Simulation summary

crystal & space group & method & shear modulus of elasticity [GPa] & Young's modulus (Y) [GPa] \\
\hline
CoAlO3 & R3c & r2SCAN+U & 167 & 414 \\
Ca4TlSn3 & P4/mmm & r2SCAN & 12 & 33 \\
Ag4Au3Cd4 & Immm & r2SCAN & 21 & 59 \\
Bi2InO6 & P42/mnm & r2SCAN & 59 & 156 \\
Au3Sn2Si3P6 & I-43m & r2SCAN+rVV10 & 42 & 111 \\
CsGe7P15 & R3m & r2SCAN+rVV10 & 35 & 84 \\
Ti4NbN4 & I4/m & PBEsol & 153 & 385 \\
AgAl2Ge2As5 & C2 & r2SCAN & 37 & 95 \\
CaV2O4 & Fddd & r2SCAN+U & 31 & 85 \\
Co7As & Fm-3m & r2SCAN & 74 & 197 \\
Rb8Ge4Sb4O3S13I4 & P1 & r2SCAN+rVV10 & 6 & 17 \\
Mn2Ni8Ga3Al2Si & P4mm & r2SCAN & 52 & 142 \\
KInBr2 & P21/m & r2SCAN+rVV10 & 4 & 12 \\
2H delafossite CuAlO2 & - & r2SCAN+rVV10 & 89 & 231 \\
AgAlO2 & Pna21 & r2SCAN+rVV10 & 31 & 87 \\
Cs5V2Se6 & C2/m & PBEsol & 5 & 13 \\